DFT results

We ran r2SCAN+D4 on the (010) surface of Zn2SeTe (space group Cm) (4.1 Å film) and found that its ionization potential is 5.85 eV.

We ran SG4 on neutral platinum on the selenium site (next to 2 Pt and 1 Te) in a sheet of PtTeSe₄ (36-atom supercell) (remark: doubtful) and found that its ionization potential is 4.90 eV.

When substitutional chromium on the molybdenum site in a sheet of MoTe₂ (1-in-12 replacement) is calculated with HSE06 hybrid DFT, the ionization potential is 5.24 eV.

When substitutional bromine on the selenium site in a sheet of SnZnSSe (Br doping level: 11.1%) is calculated with HISS (remark: doubtful), the ionization potential is 4.39 eV.

We ran HSE06 hybrid DFT on the (112̄0) face of Sr₂AsCl (space group R3̄m, #166) (thickness t = 6.7 Å) and found that its ionization potential is 3.60 eV.

We ran r2SCAN meta-GGA on the (010) face of In₄AlN₅ (space group Cm, #8) (thickness t = 5.1 Å) and found that its ionization potential is 5.15 eV.

When a sheet of GaSe₂ is calculated with r2SCAN meta-GGA, the ionization potential is 4.90 eV.

We ran HSE06 hybrid DFT on a (100) film of CuGa₂AsTe₂ (about 10 Å thick, orientation given in the ordered crystal's axes, with antimony in place of the outermost arsenic) and found that its ionization potential is 4.34 eV.

We ran HISS on a sheet of Mo₅S₇SeTe₂ (space group Cm, #8) (number of layers: 1) (remark: doubtful) and found that its ionization potential is 6.14 eV.

We ran HISS on the (112̄0) face of BaMg₂Zn₂Ge₂ (space group R3̄m, #166) (thickness t = 4.5 Å) (remark: doubtful: this k-mesh is coarse for a metal) and found that its ionization potential is 3.60 eV.

We ran BEEF-vdW on a neutral vacancy on the fluorine sublattice (next to 1 Ni) in a sheet of NiBi₂F₈ (33-atom supercell) (remark: doubtful) and found that its ionization potential is 5.80 eV.

We ran HSE06 hybrid DFT on the (010) face of fergusonite GdNbO₄ (thickness t = 5.5 Å) and found that its ionization potential is 8.04 eV.

We ran r2SCAN meta-GGA on the (010) surface of IrSbS (space group Pca21) (6.0 Å film) and found that its ionization potential is 4.86 eV.

We ran HSE06+D3 on a sheet of SbSeCl (space group P6₃mc, #186) (thickness of 3 layers) (remark: doubtful) and found that its ionization potential is 7.09 eV.

When the (110) surface of Tm2Si2O7 (space group C2/m) (5.3 Å film) is calculated with DFT (PBEsol) (remark: not the ground state), the ionization potential is 5.83 eV.

We ran r2SCAN meta-GGA on the (112̄0) face of CsPbTlCl₆ (space group P312, #149) (thickness t = 7.2 Å) and found that its ionization potential is 7.33 eV.

When a sheet of MgSb2F8 (space group C2/m) (1 layer) is calculated with HSE06+D3, the ionization potential is 7.70 eV.

We ran r2SCAN meta-GGA on the (112̄0) face of InGa₃P₃Sb (space group P3m1, #156) (thickness t = 10.1 Å) and found that its ionization potential is 5.04 eV.

We ran AM05 on the (110) face of Cd₂OS (space group Cmc2₁, #36) (thickness t = 3.5 Å) and found that its ionization potential is 5.68 eV.

We ran DFT (PBEsol) on a (010) film of Ge₃O₄ (slab thickness of about 12 Å) and found that its ionization potential is 5.85 eV.

When the (010) face of MgZn₂Te₃ (space group Cc, #9) (thickness t = 6.6 Å) is calculated with HSE12s, the ionization potential is 5.83 eV.

When the (010) face of InGaP₂ (space group Cm, #8) (thickness t = 8.0 Å) is calculated with DFT (PBEsol), the ionization potential is 5.30 eV.

We ran r2SCAN meta-GGA on the (100) surface of Cs4RuO4 (space group I4/m) (8.5 Å film) (remark: not the ground state) and found that its ionization potential is 1.67 eV.

We ran r2SCAN meta-GGA on the (112̄0) face of CdZn₃S₂Te₂ (space group P3m1, #156) (thickness t = 8.3 Å) and found that its ionization potential is 5.74 eV.